WO3 [P6cc]; DFT-r2SCAN; density 6.73 g/cm3; decomposition energy (negative if stable) 7 meV atom⁻¹; E_coh per atom 6.43 eV/atom [measured: WO3 (P21/c): density = 7.27 g/cm³ (X-ray density), cohesive energy = 2439.8 kJ/mol (standard enthalpy of atomisation at 298 K)]
V2S3 [P6_322, #182]; DFT-r2SCAN; maximum atomic magnetic moment μ_max 1.77 μ_B; magnetic polarization J 0.14 T; energy gain of the FM state over the most stable alternative spin configuration 3.3 meV per magnetic atom
Cs3SiF7 [P4/mbm, #127]; r2SCAN+rVV10; density 4.58 g/cm3; decomposition energy (negative if stable) -16 meV atom⁻¹; E_coh per atom 4.60 eV/atom
Ba2CaAs4 [Fdd2]; r2SCAN+rVV10; ΔHf -1.1 eV/atom
K6YZr4Se10 [P-1, #2]; r2SCAN+rVV10; atomic volume 27 A^3/atom
Cs2MgBr4 [Pnma, #62]; r2SCAN+rVV10; ΔHf -1.9 eV/atom
Y3InAs4 [Pm-3m, #221]; DFT-r2SCAN; Wulff-shape surface energy Σγ_hkl A_hkl/ΣA_hkl 0.62 J/m²; surface area fraction of the dominant form on the equilibrium crystal shape 100 %; flatness of the equilibrium crystal habit 1; elongation of the crystal's equilibrium form 1; formation energy at a particle size of 5 nm -1.192 eV/atom
BaCu3Al2 [Cmcm]; DFT-r2SCAN; bulk elastic modulus 69 GPa